First-principles data

Formula, Space group, Theory, Remark, ΔE_mix vs. Fd-3m PuZn2 and Fd-3m PuPd2 [meV per atom]
PuZnPd, No. 74, DFT (LDA), doubtful: it includes the strain energy of another functional's geometry, -55.41